Simulation summary

amorphous InGaZnO4 of low density (5.24 g/cm³) was studied in hybrid DFT (HSE06) (remark: a learned potential made the glass), where its share of the highest filled state on In equals 2 %, its share of the highest filled state on Ga equals 1 %, its share of the highest filled state on Zn equals 13 % and its share of the highest filled state on O equals 84 %.